Simulation summary

| Compound | Symmetry | System | Functional | Remark | Result |
|---|---|---|---|---|---|
| cobalt monosilicide | #198 | interstitial chlorine diffusion | PBEsol + harmonic transition-state theory on rescaled r²SCAN geometries and vibrations | not checked against measurements; the small cell strains the interstitial, raising its energy; the small cell strains the saddle, raising its energy; one saddle of the network is mostly a move of host atoms, with an assumed prefactor; an unconverged hop may be higher; a lower path may have been missed; most of the impurity would be trapped at vacancies, so a measured diffusivity would be lower | log₁₀[D(100 °C)/(m² s⁻¹)] -16.3; log₁₀[D(400 °C)/(m² s⁻¹)] -12.3; log₁₀[D(800 °C)/(m² s⁻¹)] -10.5; Arrhenius activation energy E<sub>a</sub> of diffusion at 400 °C 0.66 eV; log₁₀ of the diffusivity prefactor in m²/s at 400 °C -7.4 |
| a-In-Zn-O (cation ratio In:Zn = 1:1) | - | O atom (bonded to 2 In and 2 Zn; 2.89 Å from the defect) at interstitial H (charge -1; as a hydroxyl; nearest metals In at 2.6 Å, Zn at 2.6 Å, In at 2.6 Å, In at 2.9 Å and Zn at 2.9 Å) | r2SCAN | such values missed their lab check; a learned potential made the glass; metals trap two of the electrons, and in HSE06 such forms are almost never as stable as charge +1; includes a lasting rearrangement of the glass | NQCC C_Q for ¹⁷O -2.24 MHz; quadrupolar asymmetry 0.81 |
| clean Rh(111) | - | band of the antisymmetric C-H stretch of CH2 bonded to C and Zn (mixed with the antisymmetric C-H stretch of CH3 bonded to C; one mode per cell) at the reacting site after the step ZnEt2 → ZnEt* + Et*, simulation cell of 1.0 nm² | PBEsol | such values missed their lab check in r2SCAN+rVV10; the product may have lower forms | harmonic vibrational frequency 3025 cm^-1 |
| individual zinc atom on otherwise adsorbate-free germanium (100) with rows of buckled dimers forming a p(2×2) structure | - | - | HSE06+D3(BJ)//r²SCAN+rVV10 | the same calculation in r2SCAN+rVV10 missed its lab check on metal adatoms | adatom adsorption energy E<sub>ads</sub> (gas-phase atom as zero, negative if bound) -1.086 eV |
| reaction Al(CH3CH(CH2)CH3)3* → Al(CH3CH(CH2)CH3)2* + CH3CH(CH2)CH3* on Al-terminated RuAl(100) precovered with 1.9 acac per nm² | - | 1.61 nm² cell, acac: acetylacetonate | RPBE//rev-vdW-DF2 | the barrier may be too high, as the path starts above the reactants' lowest state; the clean surface was searched harder than the layer; only an estimate, as no saddle converged; it binds differently on the clean surface | ΔE<sub>TS</sub> relative to the clean surface (gas-phase reference for both) 2.05 eV |
| a regular As-As bond near the interface of Al2O3 on As-terminated In0.5Ga0.5As(001) | - | 1.2 Å into the In0.5Ga0.5As from interface 2, the lower As-terminated (001) face of In0.5Ga0.5As against Al2O3, at a site bonded to 1 Al + 1 As + 1 Ga + 1 In | HSE06 | one site in one model | shortest distance across the site, As-As (charge state +1) 4.87 Å |
| 4H-carborundum | - | magnesium substituting for silicon paired with phosphorus substituting for carbon (MgSi–PC), lowest formation energy configuration for each q | HSE06 | not checked against measurements | (0/1-) thermodynamic transition level above the valence band edge 0.92 eV; pressure coefficient of ε(0/-1) − E<sub>V</sub> 3 meV/GPa; rate of change with pressure of E<sub>C</sub> − E<sub>T</sub> for the (0/-1) level -1 meV/GPa |
| the gas-phase abstraction Cu(hfac)(vtms) + OH → Cu(Si(CH2)(CH3)2(CHCH2))(hfac) + H2O | - | hfac: hexafluoroacetylacetonate, vtms: vinyltrimethylsilane, SiC5H12 | ωB97X-D3(BJ) | - | activation entropy at 298 K and 1 bar relative to the separated reactants on the doublet surface -158.2 J/(mol K); ZPE(TS) − ΣZPE(isolated reactants) for the doublet path 1.0 kJ mol⁻¹ |
| a-In-Ga-O (cation ratio In:Ga = 1:1) | - | In atom (bonded to 5 O; 3.10 Å from the defect) at an O vacancy with one H 2.6 Å away (charge -1; as H on metal; the missing O was bonded to 2 In and 1 Ga; the metals nearest to the vacant site are Ga at 1.6 Å, In at 1.9 Å, In at 2.0 Å, Ga at 3.6 Å and In at 3.7 Å) | HSE06 on r²SCAN geometries | such values missed their lab check, which had only other elements; a learned potential made the glass; metals trap two of the electrons, and in HSE06 such forms are almost never as stable as charge +1 | ¹¹⁵In NQCC (C_Q) -222 MHz |
| an intermediate of the gas-phase ligand exchange NbHF4 + BH3 → NbH2F3 + BH2F | - | singlet, with both the old and the new bonds | ωB97X-D3(BJ) | - | Nb–F distance (bond broken in the reaction) 2.12 Å; Nb–F Mayer BO (bond cleaved in the reaction) 0.35; B–H distance (bond broken in the reaction) 1.34 Å; B–H Mayer BO (bond cleaved in the reaction) 0.47; Nb–H distance (bond formed in the reaction) 1.88 Å; Nb-H Mayer bond order (bond formed by the reaction) 0.50 |
| the aqueous cleavage of the Si-O bond of Si(CH3)(OH)2-OSiH3 (a cluster model of a low-k organosilicate) by H3PO4 | - | 1 further explicit water, etchant at 1 mol/L, associative path | PBE0-D3(BJ)/SMD//B3LYP-D4 | this method missed its lab check | Gibbs free energy of activation ΔG‡ at 25 °C for the greatest climb from the reactants or any previously reached minimum 90.6 kJ mol⁻¹; log10 of the pseudo-first-order Eyring rate constant per bond in s⁻¹ at 25 °C and 1 mol/L etchant -3.1 |
| gas-phase reaction Hf(N(CH3)2)3Cp + SiH(NH2)3 → HfH(N(CH3)2)3 + Si(NH2)3(cyclo[CHCHCHCHCH]) | - | second reactant: a molecular model of a hydride on nitride; surface modeled: silicon nitride | r²SCAN-D4//ωB97X-D3(BJ) | not checked against measurements | 298 K reaction enthalpy 145.2 kJ mol⁻¹ |